r2SCAN ΔSCF on r2SCAN+rVV10 geometries predicts that a Cl atom (bonded to Hf, and to Zn of the surface; one of 4 alike) of intact adsorbed HfCl4 on unfunctionalized (10-10) face of ZnO in the wurtzite structure (surface concentration Γ = 0.75 nm⁻²) (remark: not checked against measurements) has a Cl 2p3/2 binding energy minus that of Cl bonded to Hf in gaseous HfCl4 of -1.80 eV, an initial-state component of the Cl 2p3/2 binding energy shift with respect to Cl bound to Hf in gaseous HfCl4 of -0.46 eV and a final-state component ΔE_final of the Cl 2p3/2 shift from Cl bonded to Hf in HfCl4 gas of -1.34 eV. RPBE//r2SCAN+rVV10 gives the reaction O-InMe2* + H2O → O-InMe(OH)* + CH4 (co-reactant's ligand exchange; following O-H* + InMe3 → O-InMe2* + CH4; the grafted In is bonded to one O and one OH of the surface) on hydroxylated monoclinic HfO2(-111), with 2.3 terminal OH and 2.3 bridging OH per nm² (1.31 nm² cell) (remark: r2SCAN+rVV10 missed its lab check on barriers; a higher saddle may lie on the way; a lower path may exist; the barrier may be largely the molecule's release from another site) a ΔE‡ relative to the adsorbed reactants of 1.13 eV, an E_TS relative to the separated reactants of 0.44 eV and a backward activation energy from the adsorbed product complex of 1.66 eV. r2SCAN molecular dynamics predicts that the recoil ejection of H from the surface of pristine Ge(100) in the p(2×2) buckled-dimer reconstruction after an uptake of 4.7 HF nm⁻² (outward normal impulse on the hydrogen atom, bound to 1 surface germanium atom and recessed 0.16 Å from the highest atom, recoil energy 3.387 eV, one trajectory in a 1.28 nm² cell at 0 K) has an instantaneous E_k of H in the surface-normal direction at 2.25 fs of 2.24 eV, an instantaneous E_k of H in the surface-normal direction at 5.37 fs of 0.92 eV, an instantaneous E_k of H in the surface-normal direction at 10.31 fs of 0.38 eV and an instantaneous E_k of H in the surface-normal direction at 16.32 fs of 0.20 eV. hybrid DFT (HSE06) gives C_Si near the SiO2/4H-SiC heterointerface, model 3 with both polar faces (0.8 Å into 4H-SiC from interface 1, the Si face (0001) against SiO2, site bonded to 3 C + 1 O) (remark: one site in one model; this method missed its lab check) a thermodynamic transition level ε(0/-1) relative to the 4H-SiC valence band maximum of 2.38 eV, a 0/-1 charge-transition level with respect to the 4H-SiC CBM, positive below it of 0.75 eV, a (0/-1) charge transition level above the a-SiO2 VBM of 4.90 eV, a thermodynamic transition level (0/-1), energy below the conduction band minimum of amorphous SiO2 of 2.57 eV, a thermodynamic transition level ε(-1/-2) relative to the 4H-SiC valence band maximum of 3.01 eV and a -1/-2 charge-transition level with respect to the 4H-SiC CBM, positive below it of 0.12 eV. RPBE on r2SCAN geometries predicts that Nb migration by the vacancy mechanism in RuTi (Pm-3m) (on Ru's site, paired with a vacancy of Ru) (remark: not checked against measurements; a structure wasn't relaxed in its final electronic state) has a solute–vacancy binding energy (positive = attractive) of -0.10 eV. LC-ωPBE-D3(BJ)/SMD//B3LYP-D4 gives the aqueous cleavage of the Si-Si bond of SiH(NH2)2-SiH3 (a cluster model of silicon-rich nitride) by water (neat H₂O, associative path, 3 added explicit H₂O) (remark: this method missed its lab check) a Δ‡G at 25 °C (greatest increase from the reactants or any preceding local minimum) of 68.6 kJ mol⁻¹ and a log10 of the Eyring rate constant per bond (s⁻¹) in pure water at 25 °C of 0.8. HSE06 ΔSCF on r2SCAN geometries gives an In atom (neighbours O at 2.01, 2.13, 2.14, 2.18 and 2.53 Å; nearest metal Ga at 3.06 Å; 3.88 Å from the defect) at an O vacancy (charge +2; the missing O was bonded to 2 In and 2 Ga; nearest metals In at 2.0 Å, Ga at 2.3 Å, Ga at 2.4 Å, In at 2.5 Å and In at 3.5 Å) in amorphous In-Ga mixed oxide with a molar In-to-Ga ratio of 1:2 (remark: not checked against measurements; a learned potential made the glass; without the cell's charged background, about 0.2 eV higher per unit of positive charge) an In 3d binding energy relative to the average for indium in the defect-free film of 0.21 eV. r2SCAN+rVV10 predicts that the band of the antisymmetric deformation of CH3 bonded to N (4 modes per cell) at the reacting site after the step SiMe3(NMe2) → SiMe3* + NMe2* on clean Al(111) surface (1.1 nm² surface cell) (remark: not checked against measurements; the product may have lower forms) has an IR intensity per cell with the field normal to the surface of 4.2 km/mol. r2SCAN+rVV10 gives the band of the bend of OH bonded to Si (mixed with the Si-O stretch of OH bonded to Si; the higher in wavenumber of 2 such; one mode per cell) at the reacting site before the step O-HfCl3* + iPrOH → O-HfCl2(OiPr)* + HCl (earlier: HfCl4 binds at O-H and loses Cl as HCl) on α-cristobalite SiO2(101) with 4.9 single silanols per nm² (1.6 nm² cell) a portion of the band attributable to the stated motion of 58 %. r2SCAN+rVV10 gives the reaction Hf-O + HBr → Hf-Br + H-O of one molecule with one Hf-O bond in amorphous HfAl2O5 (at one 2.11 Å bond picked as typical, with the attacked Hf bonded to 7 O, and the leaving O to 2 Al and 1 Hf at angles of 100° and 101° to the bond, in the product) (remark: a learned potential made the glass; other bonds change too; the molecule falls apart with no barrier; the attacked bond doesn't fully break) a Hf–O distance (attacked atom to leaving atom) of 2.46 Å, a r(Hf_attacked–Br_molecule) of 2.64 Å, a d(Br_molecule–H_transferred) of 2.67 Å and a distance between the leaving-group oxygen and the transferring hydrogen of 0.98 Å. TASK predicts that O vacancy close to the GaN(0001)/HfO2 interface (Ga-face (0001) GaN/a-HfO2 interface 1, site 3.7 Å into the HfO2, bonded to 3 Hf) (remark: one site in one model; one charge is only metastable; the glass itself may hold the carrier; includes a wider rearrangement of the stack; not converged with the cell's size; a lower structure may be missing; the same calculation in HSE06 missed its lab check) has a (+2/+1) charge transition level above the VBM of GaN of 3.51 eV. optB88-vdW//rev-vdW-DF2 predicts that the reaction MoO2Br2(g) + 5 SiH2I2(g) → MoSi2(s) + SiBr2(g) + 2 SiO(g) + 5/2 H2(g) + 5 HI(g) + 5 I(g) (remark: this method missed its lab check, putting depositions too far uphill) has an electronic reaction energy ΔE_r of 14.00 eV, a thermodynamic driving force as ΔG of reaction at 200 °C, each gas at 1 bar of 8.49 eV, a thermodynamic driving force as ΔG of reaction at 300 °C, each gas at 1 bar of 7.41 eV and a thermodynamic driving force as ΔG of reaction at 400 °C, each gas at 1 bar of 6.34 eV. DFT (r2SCAN) predicts that grain-boundary diffusion of Cl in the fcc Rh Σ5 (001) twist boundary (remark: this method missed its lab check) has an activation energy for diffusion along [310] (including any defect formation energy) of 1.81 eV and an activation energy for diffusion along [-130] (including any defect formation energy) of 1.83 eV. DFT (r2SCAN) gives a Ga atom (with a share of the trapped electrons; neighbours O at 1.90, 1.91 and 1.91 Å; nearest metal Ga at 2.54 Å; 1.88 Å from the defect) at an O vacancy (charge 0; the missing O was bonded to 3 Ga; nearest metals Ga at 1.5 Å, Ga at 1.9 Å, Ga at 2.1 Å, Zn at 3.2 Å and Zn at 3.6 Å) in amorphous Ga-Zn mixed oxide with a molar Ga-to-Zn ratio of 1:1 (remark: a learned potential made the glass; includes a lasting rearrangement of the glass) a defect-induced increase in the s-electron population of the atom's sphere of 0.12. RPBE on r2SCAN geometries gives vacancy-mediated migration of Ni in ZrC (Fm-3m) (occupying the C lattice site, associated with a missing C atom) (remark: the same calculation in r2SCAN missed its lab check) an extrinsic diffusion activation energy (fixed vacancy concentration) of 2.29 eV. r2SCAN+rVV10 gives SiH3(NMe2) adsorbed on GaAs(110), with one OH on each top Ga and one H on each top As (associative (non-dissociative) adsorption at 0.74 nm⁻²) (remark: the surface is metastable, as it has a lower form; a bond of the surface opens) a Bader charge on the adsorbate (net, positive for electron loss) of 0.22 e and a vacuum-level change caused by the adsorbate of -0.49 eV. r2SCAN+rVV10//rev-vdW-DF2 gives the splitting of surface-bound SiHCl3 into adsorbed SiCl3 and one hydrogen adatom on the silicon-terminated (112) face of tetragonal WSi2 precovered with 6.4 bromine atoms per square nanometer (supercell area of 1.24 nm²) (remark: the same calculation in rev-vdW-DF2 missed its lab check on clean surfaces' barriers; the layer has a lower arrangement that the search missed; the barrier may be too high, as the path starts above the reactants' lowest state; the surface itself rearranges; the layer rearranges into a higher form than its reference, and a lower one may exist) a saddle-point energy with respect to the gaseous reactant of 1.30 eV and a change in apparent activation energy relative to the clean surface, both measured from the gas phase of 1.19 eV. r2SCAN+rVV10 gives F-substituted 2H-WSe2 (P63/mmc, 6.25% of the Se sublattice, 2.0×10²¹ dopants/cm³) (bulk layered crystal, periodic array of neutral dopants, at the undoped r2SCAN+rVV10 lattice, a competing form, site symmetry 3m) (remark: not checked against measurements) an energy relative to the preferred form with site symmetry m of 0.24 eV, a mean radius R_1 of the first coordination shell of F of 2.317 Å, an off-site displacement of the fluorine atom of 0.32 Å and a magnetic moment per dopant atom of 1 μ_B. DFT (r2SCAN) predicts that an In atom (neighbours O at 2.05, 2.06, 2.15, 2.15 and 2.24 Å; nearest metal In at 3.20 Å; 2.44 Å from the defect) at an O vacancy (charge +2; the missing O was bonded to 2 In and 2 Zn; nearest metals Zn at 2.3 Å, In at 2.4 Å, In at 2.4 Å, Zn at 2.7 Å and In at 3.8 Å) in amorphous In-Zn mixed oxide with a molar In-to-Zn ratio of 5:1 (remark: such values missed their lab check, which had only other elements; a learned potential made the glass) has a ¹¹⁵In quadrupolar coupling constant C_Q of 360 MHz and an EFG asymmetry parameter η of 0.73. hybrid DFT (HSE06) gives an adatom of Ni on free-standing monolayer WS2 (2H) under 4% biaxial tension (remark: a hybrid suits the metal reservoir poorly; not checked against measurements) an uncharged-defect formation energy (μ_Ni from bulk fcc Ni) of 1.57 eV. r2SCAN with half a core hole predicts that an O atom (of a hydroxyl; neighbours Zn at 1.94 Å (which has 4 O), In at 2.29 Å (5 O), In at 2.33 Å (6 O); H at 0.969 Å; 0.97 Å from the defect) at interstitial H (charge +1; as a hydroxyl; nearest metals Zn at 2.3 Å, Zn at 2.5 Å, In at 2.6 Å, In at 2.8 Å and In at 2.8 Å) in amorphous mixed oxide of indium, gallium and zinc in the atomic proportions 3:1:1 (broadening = 1 eV, energy calibrated to expt. ZnO peak) (remark: such values missed their lab check; a learned potential made the glass; includes a lasting rearrangement of the glass) has a photon energy at which the O K-edge absorption cross section first reaches 0.25 Mb of 533.43 eV, a center of mass of the O K-edge XAS spectrum between 528 and 548 eV of 540.14 eV, a position of the 1st of 3 absorption peaks at the O K edge of 535.8 eV, a position of the 2nd of 3 oxygen K-edge absorption peaks of 538.1 eV and an energy of the 3rd of 3 absorption maxima at the oxygen K edge of 545.6 eV. PBEsol ΔSCF on HSE06 geometries gives an O atom (bonded to 3 Hf at 2.00 to 2.29 Å; 2.4 Å from the defect's centre; 1.7 Å into the amorphous HfO2 from the interface) at interstitial H (charge -1; 0.4 Å into the amorphous SiO2 from the interface) in a stack of amorphous HfO2 on amorphous SiO2 (remark: atoms' shifts narrowly missed their lab check; one small model of the interface; includes a wider rearrangement of the stack; not converged with the cell's size) an O 1s BE shift vs. the same atom without the defect of -1.41 eV and an initial-state component of the O 1s CLS vs. the same atom in the defect-free cell of -0.90 eV. DFT (r2SCAN) gives La migration by the vacancy mechanism in Zr (P63/mmc) (on Zr's site, paired with a vacancy of Zr) a magnetic moment of the lanthanum atom in the minimum-energy configuration of 0 μ_B, a defect relaxation volume in the ground state of -2.1 Å³ and a shortest La–Zr interatomic distance in the most stable configuration of 3.08 Å. DD-PBE0 on HSE06 geometries gives the point defect Ir_{Al} in AlN (charge +1, spin 1/2, about C1 symmetry, nucleus: Al with 4 N at 1.88 to 1.92 Å, 3.23 Å from the atom with the most spin) (remark: the isotropic part lacks core polarization) an isotropic hyperfine parameter a for ²⁷Al of 10.8 MHz and a b(²⁷Al) = (A_∥ − A_iso)/2 of 0.92 MHz. r2SCAN-D4/SMD//B3LYP-D4 gives the NH3-facilitated reaction of water with SiH(OH)2-SiH3 (a silicon cluster model) that breaks the Si–Si bond in aqueous solution (associative pathway, 3 additional explicit waters, etchant concentration 1 mol/L) (remark: this method missed its lab check) a Gibbs free energy of the product complex relative to the separated reactants at 25 °C of -108.4 kJ mol⁻¹. PBEsol on HSE06 geometries predicts that Hf_{Si}–Hf_{Si} in beta-Si3N4 (defect charge -1, electron spin 1/2, point symmetry ~C1) has a N↑ − N↓ summed over all Hf atoms of 0.53 electrons, a N↑ − N↓ summed over all N atoms of 0.31 electrons and a N↑ − N↓ summed over all Si atoms of 0.16 electrons. rev-vdW-DF2 gives Si-for-Mo substitution at the commensurate interface of tetragonal MoSi2(110) with two-layer graphene (antisite coverage 1 atom per 0.71 nm², 4 surface cells matched to 13, twisted by 13.9°, graphene lattice strained 2.1% and 1.8%) (remark: not checked against measurements; an idealized interface, with no sites tried inside the graphene) a ΔE_seg for the lowest-energy segregation site, bulk MoSi2 substitutional reference (negative = attractive) of -3.94 eV. DFT (r2SCAN) gives Nb on Ga's site in GaAl7N8 (Cm) (an ordered alloy) (remark: the spin is unsure) an unpaired electron count at charge +2 of 0.0, an unpaired electron count at charge +1 of 1, an unpaired electron count at charge 0 of 2, an unpaired electron count at charge -1 of 3, an on-site magnetic moment of Nb in the +1 charge state, integrated over the PAW sphere of 0.71 μ_B and an on-site magnetic moment of Nb in the 0 charge state, integrated over the PAW sphere of 1.34 μ_B. DFT-PBEsol gives o-ZrO2 (Pca2₁, polar) (coherent (nucleation-free) switching with polar-spacer role reversal, (011) film, +1% biaxial strain) (remark: the same calculation in r2SCAN+rVV10 missed its lab check; real films switch at far lower fields) a forward-switching intrinsic E_c, from the steepest gradient of the energy–polarization path of 10.6 MV/cm and an intrinsic coercive field from the maximum slope of the switching path, backward of 10.5 MV/cm. a mean-field microkinetic model on optB88-vdW//rev-vdW-DF2 (worse than guessing on published processes) predicts that thermal ALD of TiSi2 on Si/Ti-terminated C54-TiSi2(131) (axes a < b < c) from Ti(N(CH3)2)3Cp, then Si2Cl6, then H2 (doses: 10 Pa for 2 s then 100 Pa for 10 s then 100 Pa for 10 s, with 5 s purges) (remark: this model missed its lab check; the precursor already loosens a ligand as it lands; the model has no sink for the precursor's carbon, so any that stays limits growth; saturation is unsure, as dense layers rebuild the surface; no growth of TiSi2, with solid TiN favoured; that may be false, as this functional puts deposition too far uphill; not yet steady) has a net growth per cycle (GPC) of Si at 300 °C of 0.045 atoms/nm² and a net growth per cycle (GPC) of Ti at 300 °C of 0.048 atoms/nm². BEEF-vdW on rescaled rev-vdW-DF2 geometries gives inward diffusive transport of O at the mixed Si–Ti termination of Ti5Si3(0001) (10.4 at./nm² of adsorbed O (5 per simulation cell), surface-to-subsurface migration of the weakest-bound atom between its most stable sites, final depth up to 2.15 Å, others as surface spectators) (remark: not checked against measurements; metastable, as a structure with one of the layer's atoms under the surface lies lower; the saddle leads to a state with another adatom moved) an effective barrier for the overall process, ZPE not included of 0.70 eV. HSE06-D3(BJ)//r2SCAN+rVV10 gives the reaction O-Zr(NMe2)3* + H2O → O-Zr(NMe2)2(OH)* + HNMe2 (co-reactant's ligand exchange; following O-H* + Zr(NMe2)4 → O-Zr(NMe2)3* + HNMe2; the grafted Zr is bonded to one O and two OH of the surface) on hydroxylated h-La2O3(0001) with 10.0 OH/nm² (1.20 nm² supercell) (remark: not checked against measurements) an E_ads of the unreacted molecule (negative = bound) of -0.89 eV, an energy change on going from the separated reactants to the separated products of -0.62 eV, a ΔE_rxn from the separated reactants to the adsorbed products, prior to desorption of -0.72 eV and a desorption energy of the gaseous product of 0.10 eV.